Simulation summary

tetragonal Ga2AlN3 (space group I-4m2), -0.8% strain applied along the [110] axis
functional: WC
volume: 11 Å³/atom